Relaxed structures from a DFT study of CCHCHCC adsorbed on Si-terminated Mo5Si3(110)

They can include metastable forms and reference structures, such as a clean host or a free molecule. Learned potentials proposed many of the starting structures, and made any amorphous part.

A slab (C5H2Mo30Si24), relaxed in rev-vdW-DF2 with the first 21 atoms held:
61
Lattice="10.0396 0 0 -0.743 10.012 0 0 0 22.5" pbc="T T F"
Si 9.141 0.834 6
Si 7.344 2.503 6
Si 5.547 4.172 6
Si 3.75 5.84 6
Si 1.953 7.509 6
Si 0.156 9.178 6
Mo 6.842 0.161 7.01
Mo 1.4 1.508 7.01
Mo 3.248 3.498 7.01
Mo 7.846 4.845 7.01
Mo -0.346 6.835 7.01
Mo 4.251 8.183 7.01
Si 4.121 0.834 7.129
Si 0.527 4.172 7.129
Si 6.973 7.509 7.129
Mo 8.93 2.409 8.058
Mo 5.758 2.597 8.058
Mo 5.335 5.746 8.058
Mo 2.164 5.935 8.058
Mo 1.741 9.083 8.058
Mo 8.61 9.272 8.058
Si 0.769 0.845 9.392
Si 7.472 0.825 9.394
Mo 3.222 1.669 9.437
Mo 1.409 3.353 9.436
Si 3.863 4.176 9.392
Si 7.22 4.172 9.38
Mo -0.358 4.993 9.423
Mo 7.852 6.692 9.434
Si 0.279 7.509 9.38
Si 3.636 7.505 9.394
Mo 6.087 8.332 9.438
Mo 4.998 0.02 9.472
Mo 8.947 2.402 10.729
Mo 5.729 2.594 10.722
Mo 5.33 5.746 10.725
Mo 2.172 5.917 10.729
Mo 1.742 9.113 10.722
Mo 8.608 9.278 10.725
Mo 7.854 4.87 11.731
Mo -0.371 6.825 11.731
Mo 6.859 0.169 11.818
Si 4.103 0.852 11.841
Si 0.491 4.205 11.798
Si 6.96 7.52 11.823
Mo 4.244 8.164 11.817
Mo 1.396 1.52 11.852
Mo 3.236 3.501 11.852
Si 7.345 2.538 12.727
Si 5.574 4.181 12.747
Si 1.918 7.505 12.727
Si 0.149 9.15 12.747
Si 9.135 0.832 12.797
Si 3.751 5.847 12.797
C 4.396 9.901 13.106
C 2.735 2.123 13.424
C 3.267 1.621 14.47
C 4.277 10.003 14.503
H 4.942 9.38 15.118
C 4.118 0.823 15.194
H 4.115 0.817 16.287

A slab (C5H2Mo30Si24), relaxed in rev-vdW-DF2 with the first 21 atoms held:
61
Lattice="10.0396 0 0 -0.743 10.012 0 0 0 22.5" pbc="T T F"
Si 9.141 0.834 6
Si 7.344 2.503 6
Si 5.547 4.172 6
Si 3.75 5.84 6
Si 1.953 7.509 6
Si 0.156 9.178 6
Mo 6.842 0.161 7.01
Mo 1.4 1.508 7.01
Mo 3.248 3.498 7.01
Mo 7.846 4.845 7.01
Mo -0.346 6.835 7.01
Mo 4.251 8.183 7.01
Si 4.121 0.834 7.129
Si 0.527 4.172 7.129
Si 6.973 7.509 7.129
Mo 8.93 2.409 8.058
Mo 5.758 2.597 8.058
Mo 5.335 5.746 8.058
Mo 2.164 5.935 8.058
Mo 1.741 9.083 8.058
Mo 8.61 9.272 8.058
Mo 4.984 0.012 9.415
Si 0.765 0.839 9.381
Si 7.446 0.866 9.385
Mo 3.228 1.652 9.422
Mo 1.401 3.353 9.415
Si 3.885 4.175 9.398
Si 7.223 4.175 9.399
Mo -0.37 4.997 9.426
Si 0.288 7.492 9.393
Si 3.614 7.5 9.384
Mo 6.072 8.326 9.406
Mo 7.849 6.699 9.488
Mo 1.724 9.082 10.742
Mo 8.573 9.245 10.699
Mo 8.945 2.42 10.792
Mo 5.746 2.614 10.754
Mo 5.364 5.777 10.774
Mo 2.165 5.92 10.77
Mo 6.782 0.099 11.707
Mo 1.416 1.53 11.726
Mo 3.179 3.459 11.731
Mo 4.213 8.203 11.733
Si 4.112 0.841 11.819
Si 0.549 4.143 11.787
Mo -0.34 6.798 11.831
Mo 7.865 4.8 11.877
Si 6.79 7.651 11.907
Si 9.12 0.76 12.749
Si 0.146 9.194 12.741
Si 7.286 2.324 12.767
Si 5.453 4.12 12.801
Si 3.755 5.828 12.784
Si 1.958 7.512 12.819
C 7.921 6.825 13.05
C 8.522 5.823 13.682
C 6.981 3.784 13.821
C 8.469 5.235 15.008
C 7.586 4.215 15.079
H 9.001 5.666 15.859
H 7.311 3.739 16.025

A slab (C5H2Mo30Si24), relaxed in rev-vdW-DF2 with the first 21 atoms held:
61
Lattice="10.0396 0 0 -0.743 10.012 0 0 0 22.5" pbc="T T F"
Si 9.141 0.834 6
Si 7.344 2.503 6
Si 5.547 4.172 6
Si 3.75 5.84 6
Si 1.953 7.509 6
Si 0.156 9.178 6
Mo 6.842 0.161 7.01
Mo 1.4 1.508 7.01
Mo 3.248 3.498 7.01
Mo 7.846 4.845 7.01
Mo -0.346 6.835 7.01
Mo 4.251 8.183 7.01
Si 4.121 0.834 7.129
Si 0.527 4.172 7.129
Si 6.973 7.509 7.129
Mo 8.93 2.409 8.058
Mo 5.758 2.597 8.058
Mo 5.335 5.746 8.058
Mo 2.164 5.935 8.058
Mo 1.741 9.083 8.058
Mo 8.61 9.272 8.058
Mo 5.013 0.019 9.423
Si 0.762 0.821 9.39
Si 7.494 0.83 9.402
Mo 3.23 1.649 9.388
Mo 1.406 3.343 9.388
Si 3.886 4.185 9.357
Si 7.215 4.175 9.403
Mo -0.353 5.001 9.423
Mo 7.848 6.693 9.434
Si 0.273 7.535 9.402
Si 3.63 7.505 9.403
Mo 6.094 8.322 9.434
Mo 8.943 2.443 10.782
Mo 5.749 2.577 10.76
Mo 5.339 5.75 10.817
Mo 2.144 5.924 10.759
Mo 1.774 9.1 10.782
Mo 8.605 9.267 10.843
Mo 6.768 0.121 11.746
Mo 3.269 3.521 11.676
Mo -0.38 6.759 11.746
Si 4.111 0.85 11.786
Mo 1.463 1.576 11.803
Si 0.543 4.163 11.786
Mo 7.892 4.885 11.762
Si 6.973 7.51 11.832
Mo 4.287 8.232 11.762
Si 9.11 0.862 12.805
Si 7.324 2.49 12.803
Si 5.569 4.159 12.82
Si 3.736 5.862 12.819
Si 1.941 7.489 12.803
Si 0.184 9.149 12.806
C 3.827 4.124 13.676
C 0.723 0.78 13.754
C 1.677 1.809 13.892
C 2.318 2.501 14.926
C 3.273 3.528 14.851
H 3.623 3.904 15.822
H 2.039 2.199 15.943

A slab (C5H2Mo30Si24), relaxed in rev-vdW-DF2 with the first 21 atoms held:
61
Lattice="10.0396 0 0 -0.743 10.012 0 0 0 22.5" pbc="T T F"
Si 9.141 0.834 6
Si 7.344 2.503 6
Si 5.547 4.172 6
Si 3.75 5.84 6
Si 1.953 7.509 6
Si 0.156 9.178 6
Mo 6.842 0.161 7.01
Mo 1.4 1.508 7.01
Mo 3.248 3.498 7.01
Mo 7.846 4.845 7.01
Mo -0.346 6.835 7.01
Mo 4.251 8.183 7.01
Si 4.121 0.834 7.129
Si 0.527 4.172 7.129
Si 6.973 7.509 7.129
Mo 8.93 2.409 8.058
Mo 5.758 2.597 8.058
Mo 5.335 5.746 8.058
Mo 2.164 5.935 8.058
Mo 1.741 9.083 8.058
Mo 8.61 9.272 8.058
Mo 5.017 0.026 9.424
Si 0.72 0.845 9.37
Si 7.493 0.858 9.425
Mo 3.211 1.633 9.389
Si 3.868 4.17 9.381
Si 7.217 4.153 9.405
Mo -0.37 5.014 9.415
Mo 7.83 6.692 9.428
Si 0.247 7.538 9.374
Si 3.639 7.494 9.384
Mo 6.095 8.339 9.429
Mo 1.374 3.348 9.457
Mo 5.681 2.595 10.747
Mo 2.124 5.926 10.734
Mo 1.779 9.041 10.743
Mo 5.309 5.753 10.801
Mo 8.617 9.279 10.773
Mo 8.962 2.465 10.904
Mo 1.597 1.362 11.654
Mo 3.118 3.497 11.746
Mo 7.792 4.905 11.743
Mo -0.397 6.816 11.717
Mo 4.3 8.261 11.731
Mo 6.851 0.195 11.799
Si 4.179 0.788 11.802
Si 6.953 7.533 11.834
Si 0.412 4.318 11.891
C 0.101 2.348 12.788
Si 7.203 2.554 12.797
Si 5.485 4.163 12.814
Si 3.703 5.929 12.759
Si 1.931 7.5 12.774
Si 0.147 9.132 12.828
Si 9.115 0.795 13.024
C 1.329 3.021 13.194
C 3.836 4.301 13.695
C 1.813 3.229 14.556
C 3.022 3.817 14.799
H 1.171 2.918 15.387
H 3.361 3.95 15.832

A slab (C5H2Mo30Si24), relaxed in rev-vdW-DF2 with the first 21 atoms held:
61
Lattice="10.0396 0 0 -0.743 10.012 0 0 0 22.5" pbc="T T F"
Si 9.141 0.834 6
Si 7.344 2.503 6
Si 5.547 4.172 6
Si 3.75 5.84 6
Si 1.953 7.509 6
Si 0.156 9.178 6
Mo 6.842 0.161 7.01
Mo 1.4 1.508 7.01
Mo 3.248 3.498 7.01
Mo 7.846 4.845 7.01
Mo -0.346 6.835 7.01
Mo 4.251 8.183 7.01
Si 4.121 0.834 7.129
Si 0.527 4.172 7.129
Si 6.973 7.509 7.129
Mo 8.93 2.409 8.058
Mo 5.758 2.597 8.058
Mo 5.335 5.746 8.058
Mo 2.164 5.935 8.058
Mo 1.741 9.083 8.058
Mo 8.61 9.272 8.058
Si 7.475 0.812 9.391
Si 0.767 0.85 9.389
Mo 1.411 3.351 9.429
Si 3.857 4.177 9.389
Si 7.21 4.163 9.382
Mo -0.361 4.996 9.409
Mo 7.865 6.68 9.403
Si 0.287 7.52 9.382
Si 3.649 7.503 9.39
Mo 6.094 8.324 9.429
Mo 5.019 0.001 9.462
Mo 3.236 1.656 9.517
Mo 8.905 2.4 10.728
Mo 5.714 2.55 10.747
Mo 5.328 5.725 10.735
Mo 2.171 5.96 10.728
Mo 1.785 9.131 10.747
Mo 8.629 9.281 10.735
Mo 7.855 4.851 11.718
Mo -0.352 6.825 11.718
Si 7.046 7.44 11.746
Mo 1.302 1.546 11.838
Mo 3.202 3.594 11.838
Si 0.478 4.217 11.77
Mo 6.884 0.135 11.868
Si 4.209 0.753 11.885
Mo 4.28 8.142 11.867
Si 9.126 0.832 12.826
Si 7.327 2.532 12.757
Si 5.564 4.162 12.759
Si 3.75 5.855 12.826
Si 1.922 7.524 12.756
Si 0.166 9.16 12.759
C 2.733 2.125 13.192
C 4.933 9.403 13.325
C 3.665 1.251 13.663
C 4.508 9.781 14.609
C 4.239 0.705 14.812
H 5.002 9.311 15.468
H 3.918 0.991 15.816
